Simulation summary

* Ta_Mo in MoSi2(112) (tetragonal, Si-terminated, site depth 1.1 Å): rev-vdW-DF2 height of Ta relative to the top atomic plane of the clean surface -1.03 Å, Ta displacement from the ideal lattice site 0.11 Å, nearest-neighbor Ta–Si distance 2.55 Å, net Bader charge of Ta 0.77 e, maximum host-atom displacement 0.10 Å
* one Ta atom replacing one Si atom 2.7 Å under the Si-terminated (011) face of IrSi, indices refer to a cell with b < a < c: rev-vdW-DF2 (remark: a whole plane shifted sideways, so it may depend on the slab's size) height of Ta relative to the top atomic plane of the clean surface -2.37 Å, Ta displacement from the ideal lattice site 0.30 Å, nearest-neighbor Ta–Ir distance 2.47 Å, nearest-neighbor Ta–Si distance 2.93 Å, net Bader charge of Ta 1.58 e, maximum host-atom displacement 0.52 Å